Simulation summary

Calculations on amorphous In₂O₃ with one O atom replaced by F (site-averaged value) with HSE06 (relaxed in HSE06) (remark: a learned potential made the glass; not checked against measurements; the sites that gave a value needn't be typical) yield an O-vacancy filling reaction energy vs. ½F₂ (q_empty = +2, q_filled = +1, EF at CBM, favorable below zero) of -3.92 eV.
With LAK + Boltzmann transport with a constant mean free path, we obtain for LaPt₂B (P6₂22) (geometry optimized at the r²SCAN level) (remark: not checked against measurements) an orbital MR (B ⊥ I, Bλ = 100 T nm, three-axis average) of 1.4 %, an orbital MR (B ⊥ I, Bλ = 1000 T nm, three-axis average) of 46 %, a relative resistivity change from orbital motion in a longitudinal magnetic field, averaged over three axes at Bℓ = 100 T nm of 0.42 % and a relative resistivity change from orbital motion in a longitudinal magnetic field, averaged over three axes at Bℓ = 1000 T nm of 8.8 %.
With PBE0-D3(BJ), we obtain for the gas-phase reaction SiMe2(NMe2)2 → SiHMe2(NMe2) + MeN=CH2 (remark: not checked against measurements) a ΔH‡_298K for a single step of 317.9 kJ/mol and a ΔS‡ (298 K, 1 bar), one step of -9 J/(mol K).
With HSE06+D3(BJ), we obtain for an O vacancy in the near-interface region of amorphous HfO₂ on a single MoS₂ layer (distance to interface 1 = 1.1 Å, in a-HfO₂, Hf coordination number 2) (remark: one site in one model; shallow levels aren't counted; the defect moves or rebonds away from this site; a lower structure may be missing) an energetically favored charge state across the whole bandgap of monolayer (ML) MoS₂ of 2 e.